Calculated properties

compound  symmetry  case  theory  result
CuGa3As2Te2  P-4m2  interstitial N  the study of a defect (r²SCAN+rVV10, against HSE06's band edges)  E_form (mid-gap Fermi level, growth conditions favoring the defect) 3.44 eV; interstitial E_f at E_F = E_g/2 (elemental chemical potential) 2.41 eV
Cd3BeO4  Pmn21  Ag_Cd  the study of a defect (r²SCAN, against HSE06's band edges)  E_form (mid-gap Fermi level, growth conditions favoring the defect) 1.41 eV; defect formation energy at mid-gap on the lowest-energy site under the most favorable growth conditions 1.36 eV
monoclinic barium orthotitanate  -  Na_i  the study of a defect (r²SCAN, against HSE06's band edges, with one trapped carrier's self-interaction removed)  E_form (mid-gap Fermi level, growth conditions favoring the defect) -0.18 eV; interstitial E_f at E_F = E_g/2 (elemental chemical potential) -0.18 eV
Cs2NaAsBr6  Fm-3m  interstitial H  the study of a defect (r²SCAN+rVV10, against HSE06's band edges)  E_form (mid-gap Fermi level, growth conditions favoring the defect) 1.62 eV
CdGaSbTe  R3m  Zn_i  the study of a defect (r²SCAN+rVV10, against HSE06's band edges)  E_form (mid-gap Fermi level, growth conditions favoring the defect) 1.15 eV; interstitial E_f at E_F = E_g/2 (elemental chemical potential) 1.11 eV
Cd4BeTe5  I-4  Ag_Cd  the study of a defect (r²SCAN+rVV10, against HSE06's band edges)  E_form (mid-gap Fermi level, growth conditions favoring the defect) 0.06 eV; defect formation energy at mid-gap on the lowest-energy site under the most favorable growth conditions 0.06 eV
Mg2Ge2As3P  C2  Ag_i  the study of a defect (r²SCAN, against HSE06's band edges)  E_form (mid-gap Fermi level, growth conditions favoring the defect) 1.60 eV; interstitial E_f at E_F = E_g/2 (elemental chemical potential) 1.60 eV
beta-yttrium pyrosilicate  -  Se_i  the study of a defect (r²SCAN, against HSE06's band edges)  E_form (mid-gap Fermi level, growth conditions favoring the defect) 4.24 eV; interstitial E_f at E_F = E_g/2 (elemental chemical potential) 4.24 eV
Zr3O3N2  Cmcm  Fe_Zr  the study of a defect (r²SCAN, against HSE06's band edges)  E_form (mid-gap Fermi level, growth conditions favoring the defect) 3.41 eV
CdZn2Se3  Cc  Tl_Zn  the study of a defect (r²SCAN+rVV10, against HSE06's band edges, with one trapped carrier's self-interaction removed)  E_form (mid-gap Fermi level, growth conditions favoring the defect) 0.50 eV
TaON  C2/m  interstitial Cl  the study of a defect (r²SCAN, against HSE06's band edges)  E_form (mid-gap Fermi level, growth conditions favoring the defect) 2.27 eV; formation energy of interstitial Cl at mid-gap, referenced to elemental Cl 0.67 eV
Zn5Te4Se  P3m1  Bi_Te  the study of a defect (r²SCAN+rVV10, against HSE06's band edges)  E_form (mid-gap Fermi level, growth conditions favoring the defect) 1.14 eV
baddeleyite-type hafnia  -  Lu_Hf  the study of a defect (r²SCAN, against HSE06's band edges, with one trapped carrier's self-interaction removed)  E_form (mid-gap Fermi level, growth conditions favoring the defect) -0.17 eV
GeAs2Se4  R-3m  In on As's site  the study of a defect (r²SCAN+rVV10, against HSE06's band edges)  E_form (mid-gap Fermi level, growth conditions favoring the defect) -0.12 eV; defect formation energy at mid-gap on the lowest-energy site under the most favorable growth conditions -0.12 eV
Cs2Te5  C2/m  H_i  the study of a defect (r²SCAN, against HSE06's band edges)  E_form (mid-gap Fermi level, growth conditions favoring the defect) 1.52 eV
M-yttrium tantalate  -  Li_i  the study of a defect (r²SCAN, against HSE06's band edges, with one trapped carrier's self-interaction removed)  E_form (mid-gap Fermi level, growth conditions favoring the defect) -0.32 eV; interstitial E_f at E_F = E_g/2 (elemental chemical potential) -1.38 eV